First-principles data

| crystal | space group | system | method | atomic volume [Å^3/atom] |
|---|---|---|---|---|
| IrZn<sub>2</sub>Sb (iridium zinc antimonide) | Cmc2<sub>1</sub>, no. 36 | - | r2SCAN+rVV10 | 17.2 |
| Sc<sub>2</sub>Ge<sub>2</sub>SeF<sub>13</sub> | P-1, no. 2 | - | r2SCAN+rVV10 | 14.2 |
| ScGaO<sub>3</sub> (scandium gallium oxide) | C2/m, no. 12 | non-spin-polarized | r²SCAN | 11.8 |
| NiTeO<sub>4</sub> | P2<sub>1</sub>/c, no. 14 | - | r2SCAN+U | 11.0 |